First-principles data

Formula, Symmetry, Method, Remark, me* [mₑ]
Cd6Te4SSe, Cm, LDA, -, 0.05
GaAgSTe, Cc, PBEsol, -, 0.08
ordered Ba0.5Sr0.5WO4, I-4, mBEEF, doubtful, 2.96
CsK2Cr3Te6 (cesium potassium chromium telluride), C2/m, r2SCAN, doubtful, 0.32
Hg2SiS4, I-42m, LDA, -, 0.17
ordered Si0.75Ge0.25S2, P1, HSE06+D3(BJ), -, 0.96
ordered Hf0.4Zr0.6S1.4Se0.6, Cm, rVV10, doubtful, 0.63
Y2CI2, R-3m, vdW-DF2, -, 0.49
ZnBeTeSe, Pmc21, PBEsol, -, 0.30
Li9SbAs2, Immm, PBEsol, doubtful, 0.39
tin sesquioxide, R-3, LDA, doubtful, 1.00
Sr3AsP, P3m1, PBEsol, -, 0.44
ZnPb3SSe3, Amm2, PBEsol, doubtful: the gap is so narrow that the bands may be inverted, 0.16
Na2FrSbS4, I-42m, PBEsol, -, 0.43
NaLiZnTe2 (sodium lithium zinc telluride), P3m1, PBEsol, -, 0.11
YHOSe, P21/m, mBEEF, -, 1.64
cesium hexafluorobromate, R-3m, TM, doubtful, 2.79
Al2AsN, Cm, r2SCAN, -, 0.22
TlMoOCl4, C2, r²SCAN+rVV10, doubtful, 4.16
PbCdHg2Se4 (lead cadmium mercury selenide), I-42m, PBEsol, -, 0.23
YPSe4, P-1, HLE17, -, 0.87
SrCa2V2O8 (strontium calcium vanadium oxide), C2/m, r2SCAN, doubtful, 2.22
Al2Ga4Te3S3, Cm, r²SCAN+D3(BJ), -, 0.31
MgBaSeSO8, R3, HSE06, -, 0.63
ordered Cs0.5Rb1.5CaH4, Amm2, HSE06, -, 0.76
ordered Sc0.2In0.6Ga0.2N, R3m, PBEsol, -, 0.10
ordered HfS1.5Se0.5, P21/m, LDA, doubtful, 0.51
Sn3SiSeO7, C2, PBEsol, -, 0.22
LaBS3, P21/m, TASK, -, 1.30
CrAsTe, P213, LDA, -, 0.34
RhTeBr, P21/m, HSE12s, -, 0.26
KHI2, I4/mcm, vdW-DF3-opt1, -, 0.80